First-principles data

With r2SCAN+rVV10, we obtain for InSCl [P3m1, no. 156] a shear modulus G of 8 GPa and a Young's modulus of 21 GPa. With Boltzmann equation in the hybrid HSE06, we obtain for BaLa₄Si₃O₁₃ [P6₃, no. 173] (temperature: 300) a direction-averaged lattice thermal conductivity κ_lat at 300 K from the HSE06 phonon BTE of 1.46 W m-1 K-1, a lowest directional lattice thermal conductivity at 300 K from the Boltzmann transport equation with HSE06 of 1.45 W m-1 K-1, a κL anisotropy (max/min) at 300 K from the HSE06 phonon BTE of 1.02, a mean relative phonon linewidth at 300 K (HSE06) of 3.7 % and a ratio of coherences' conductivity κC to total lattice thermal conductivity at 300 K (Boltzmann equation, HSE06) of 32.87 %. With r2SCAN, we obtain for Mg₂InSbN₄ [I4̄2m, no. 121] a magnetization M of 0.00 μ_B/atom. Calculations on LaNdO2(O2) [Cm] with r2SCAN, from the elastic constants yield a polycrystalline P-wave velocity VP of 5.74 km s⁻¹, a shear-wave speed in the polycrystal of 2.98 km s⁻¹ and an elastic Debye temperature of 400 K. Calculations on Au₇InGa₃Rh₃O₁₄ [P6₃, no. 173] with Slack's formula on r2SCAN's elastic constants yield a lattice thermal conductivity at 300 K from the Slack model of 0.8 W m-1 K-1. With r2SCAN, from the optical spectrum, we obtain for La₄Ir₆O₁₉ [I23, no. 197] (wavelength: 633, thickness: 10) a plasma frequency ωp of the free electrons of 0.52 eV. With r2SCAN, we obtain for B22P3S4 [R-3m] a ΔEf of -0.36 eV atom⁻¹. Calculations on Li₃LaTi₂Nb₂O₁₂ [R3, no. 146] with HSE06 (remark: without LO-TO splitting) yield a top zone-centre optical mode of 869 1/cm. Calculations on CaMn₄O₅ [P1̄, no. 2] with r2SCAN+U yield a magnetization M of 0.00 μ_B/atom. Calculations on Sc₂SnSe₄ [Pnma, no. 62] with r2SCAN+rVV10 yield a compression modulus of 44 GPa. Calculations on SrPb(BO3)2 [R-3] with perturbation theory for phonon-assisted absorption (PBEsol, moved to HSE06's band edges) yield an absorption coefficient for phonon-assisted transitions just above the energy gap of 1121.2 per cm and a phonon-assisted absorption coefficient at Eg + 0.2 eV and 10 K of 654.2 per cm. Calculations on lutetium oxyhydride [P2₁/c, no. 14] with r2SCAN yield an atomic volume of 12.8 A^3/atom. With r2SCAN, we obtain for HfTaC2 [I41/amd] a compression modulus of 293 GPa. Calculations on NaLaSn2(P2S6)2 [P1] with r2SCAN yield a magnetization M of 0.00 μ_B/atom. Calculations on RbAlO2 [Pbca] (temperature: 300) with r2SCAN yield a four-phonon contribution to the total scattering rate of heat-carrying phonons at 300 K (BTE, r2SCAN) of 19.5 % and a phonon MFP at 50% of cumulative κL at 300 K from the Boltzmann transport equation with r2SCAN of 1.5 nm. Calculations on Si₅O₉(C₂O₄) [C2, no. 5] with HSE06 yield a computed direct band gap of 5.80 eV.